Simulation summary

* C10H22O2Sn (P-1, No. 2): r2SCAN+rVV10 rate of change of the band gap with pressure 144 meV/GPa, theoretical change in band gap per unit volumetric strain -1.30 eV, theoretical slope of the minimum direct gap vs. ln(V/V0) -1.23 eV, inverse volume compressibility 9.1 GPa
* TiWB4 (Immm, No. 71): r²SCAN Ti 3d orbital occupancy per atom 2.9, centroid of the occupied Ti 3d PDOS (EF = 0) -3.90 eV, W 5d orbital occupancy per atom 4.9, centroid of the occupied W 5d PDOS (EF = 0) -4.75 eV, B 2p orbital occupancy per atom 2.6, centroid of the occupied B 2p PDOS (EF = 0) -6.58 eV
* CaAuCdIn (Cmc21, No. 36): r²SCAN intensity reflection coefficient at 450 nm 62 %, intensity reflection coefficient at 550 nm 56 %, intensity reflection coefficient at 633 nm 53 %, intensity reflection coefficient at 650 nm 54 %
* Ag2TeS3 (Cmc21, No. 36): HSE theoretical min. direct gap 2.54 eV, theoretical fundamental gap including spin–orbit effects 2.21 eV, theoretical Eg^dir (with SOC) 2.45 eV
* MoZn13 (C2/m, No. 12): r²SCAN colour parameter L* 81, colour parameter a* 1, yellowness (b*) -2, colour coordinate C* (CIELAB) 2
* K2BaThO4 (P2/m, No. 10): r²SCAN valence-band hole effective mass at an angle of 10° to c 1.1 mₑ, hole effective mass along b 7.3 mₑ, mh* (10° from a*) 14 mₑ
* Pd6Cu2Al (Fmmm): r²SCAN (remark: metallic, and in good metals electrons carry most of the heat) Pugh ratio (K/G) 3.19, longitudinal wave velocity 4.87 km s⁻¹, transverse sound velocity 2.29 km s⁻¹, mean acoustic wave velocity 2.58 km s⁻¹, Debye temperature θD 319 K, κ_min 0.91 W/(m·K)
* HfPt2Cu (I4/mmm, No. 139): r²SCAN hyperbolic bandwidth 0.28 eV, absorptive part ε2 of the interband dielectric function averaged from 800 to 2500 nm 10
* Rb3Pm3PaS8 (R-3m, No. 166): r2SCAN+rVV10 main component Vzz of the EFG tensor at Rb -5.31 ×10²¹ V/m², Rb quadrupolar asymmetry parameter ηQ 0.33, size of the Rb NMR quadrupolar coupling CQ 17.1 MHz, maximum rubidium nuclear quadrupole resonance (NQR) frequency 8.73 MHz
* Ba3Au4Zn2In2 (P-3m1, No. 164): r²SCAN σ_abs/V for a small spherical nanoparticle in water at λ = 400–700 nm 26 μm²/μm³, σ_abs/V for a small spherical nanoparticle in water at λ = 700–1350 nm 7.1 μm²/μm³
* SrPt (Pnma, No. 62): r²SCAN main component Vzz of the EFG tensor at Sr -4.16 ×10²¹ V/m², Sr quadrupolar asymmetry parameter ηQ 0.10, size of the Sr NMR quadrupolar coupling CQ 30.7 MHz, maximum strontium nuclear quadrupole resonance (NQR) frequency 5.11 MHz
* C14H7Cl2FN2O3 (P-1, No. 2): r2SCAN+rVV10 effective electron mass along a direction 4° from [010] 2.0 mₑ, mn* at 11° to the bc-plane normal 41 mₑ
* KMgInCl6 (P-31c, No. 163): r2SCAN+rVV10 me* in the ab plane 0.91 mₑ, me*[001] 1.5 mₑ
* Cd2UO5 (C2/c, No. 15): r²SCAN theoretical band gap 2.26 eV
* FeRh6Pd (P4/mmm, No. 123): r²SCAN Fe-3d N(EF) per eV per Fe atom 0.42, Rh-4d N(EF) per eV per Rh atom 1.36, Pd-4d N(EF) per eV per Pd atom 1.21
* V3Ru5 (Pbam, No. 55): r²SCAN intensity reflection coefficient at 450 nm 68 %, intensity reflection coefficient at 550 nm 67 %, intensity reflection coefficient at 633 nm 65 %, intensity reflection coefficient at 650 nm 65 %